First-principles data

H–Si(111) (one Si–H bond per top-layer atom), O atom (in C5H3F6O2; bonded to C, and to Si of the surface; accepting an H bond from O) of reacted hexafluoroacetylacetone (enol) (turned into C5H3F6O2 (with H from the slab, on Si)), coverage 0.87 per nm²; r2SCAN ΔSCF on r2SCAN+rVV10 geometries (remark: not checked against measurements; other products may be lower); core-level O 1s binding-energy shift (relative to O bonded to C in gaseous Hhfac) -1.93 eV; initial-state part of the O 1s shift (relative to O bonded to C in gaseous Hhfac) -0.29 eV; final-state (screening) part of the O 1s shift (relative to O bonded to C in gaseous Hhfac) -1.64 eV
bare (0001) face of beta-Si₃N₄, O atom (in C2H5O; bonded to C, and to Si of the surface) of reacted EtOH (split into C2H5O (on Si) and H (on N)), coverage 0.67 per nm²; r2SCAN ΔSCF on r2SCAN+rVV10 geometries (remark: not checked against measurements; the surface is metastable, as it has a lower form; other products may be lower); core-level O 1s binding-energy shift (relative to O bonded to H and C in gaseous EtOH) -1.67 eV; initial-state part of the O 1s shift (relative to O bonded to H and C in gaseous EtOH) 0.41 eV; final-state (screening) part of the O 1s shift (relative to O bonded to H and C in gaseous EtOH) -2.08 eV
amorphous In-Zn-O with In:Zn = 1:1, hydroxyl's O at an O vacancy holding two H (charge +2); r2SCAN ΔSCF (remark: a learned potential made the glass; without the cell's charged background, about 0.2 eV higher per unit of positive charge; some sites aren't minima in HSE06); core-level O 1s binding-energy shift (relative to its element's mean in the defect-free film, mean over 4 sites) 1.48 eV; core-level O 1s binding-energy shift (relative to its element's mean in the defect-free film, lowest of 4 sites) 1.31 eV; core-level O 1s binding-energy shift (relative to its element's mean in the defect-free film, highest of 4 sites) 1.88 eV
underdense amorphous InGaZnO₄ of density 5.24 g/cm³, O atom (neighbours Ga at 1.87 Å (which has 4 O), In at 2.03 Å (5 O), In at 2.19 Å (5 O); 2.39 Å from the defect) at an O vacancy (charge +2; the missing O was bonded to 1 In and 2 Zn; nearest metals Zn at 2.2 Å, In at 2.4 Å, Zn at 3.0 Å, Ga at 3.1 Å and Ga at 3.2 Å); r2SCAN ΔSCF (remark: not checked against measurements; a learned potential made the glass; without the cell's charged background, about 0.2 eV higher per unit of positive charge); core-level O 1s binding-energy shift (relative to its element's mean in the defect-free film) 0.76 eV
hydroxylated α-Al2O3(0001), with 15.3 bridging OH per nm², O atom (in AlHO; bonded to H and Al) of the adsorbed product of the step (O)2AlMe* + H2O → (O)2Al(OH)* + CH4 (earlier: AlMe3 monomer binds at O-H and loses Me as CH4, then the grafted group loses Me as CH4 to another O-H), coverage 0.73 per nm²; PBEsol ΔSCF on r2SCAN+rVV10 geometries (remark: not checked against measurements; the product may have lower forms); core-level O 1s binding-energy shift (relative to O bonded to 2 H in gaseous H2O) -3.72 eV
α-cristobalite SiO₂(101) surface with 4.9 single silanol groups per nm², O atom (in C2H8GaHfO3; bonded to H and Hf; accepting an H bond from O) of the adsorbed product of the step Hf-O-H* + GaMe3 → Hf-O-GaMe2* + CH4 (earlier: HfCl4 binds at O-H and loses Cl as HCl, then H2O replaces the grafted group's Cl with OH, releasing HCl (three times)), coverage 0.61 per nm²; PBEsol ΔSCF on r2SCAN+rVV10 geometries (remark: not checked against measurements; the product may have lower forms); core-level O 1s binding-energy shift (relative to O bonded to 2 H in gaseous H2O) -2.13 eV
amorphous In-Zn-O with In:Zn = 1:5, O atom (neighbours Zn at 1.98 Å (which has 4 O), Zn at 2.02 Å (4 O), In at 2.18 Å (6 O), In at 2.23 Å (6 O); 3.78 Å from the defect) at an O vacancy holding one H (charge +1; as H on metal; the missing O was bonded to 4 Zn; nearest metals Zn at 1.9 Å, Zn at 2.0 Å, Zn at 2.0 Å, Zn at 2.8 Å and Zn at 3.1 Å); HSE06 ΔSCF on r2SCAN geometries (remark: not checked against measurements; a learned potential made the glass; without the cell's charged background, about 0.2 eV higher per unit of positive charge); core-level O 1s binding-energy shift (relative to its element's mean in the defect-free film) -0.09 eV
amorphous In-Ga-O with In:Ga = 2:1, O atom (neighbours Ga at 1.91 Å (which has 4 O), In at 2.11 Å (5 O), In at 2.17 Å (6 O), Ga at 2.19 Å (5 O)), defect-free, quenched sample 1; LAK ΔSCF on r2SCAN geometries (remark: not checked against measurements; a learned potential made the glass); core-level O 1s binding-energy shift (relative to its element's mean in the defect-free film) 0.17 eV